Calculations on the neutral point defect V(Au) in AuBeSb (space group Cmc2₁, #36) (24-atom simulation cell) with MS2 yield a density of states within about 0.4 eV of the Fermi level of 0.148 states/eV per atom.

With BLYP, we obtain for the point defect C(N) (next to 2 Hf and 4 Zr) in ordered Hf₀.₅Zr₀.₅N (space group C2/m, #12) (x_C = 25%) a density of states within about 0.4 eV of the Fermi level of 0.286 states/eV per atom.

With optB88-vdW, we obtain for ordered Na₀.₅Li₀.₅Pd₃ (space group C2/m, #12) (+2% (001) epitaxial strain, {101} in tetragonal indexing) a density of states within about 0.4 eV of the Fermi level of 0.969 states/eV per atom.

Calculations on ordered Ta₀.₇₅Nb₀.₂₅ (space group Fm3̄m, #225) with PBEsol yield a density of states within about 0.4 eV of the Fermi level of 1.299 states/eV per atom.